Computed values

With GGA-PBE, we obtain for tetragonal LiNdSb2 in #129 (species: N2) a −ΔE_rxn for N2 uptake of 0.17 eV per molecule and a N2 mass uptake (step 1) of 3.5 %.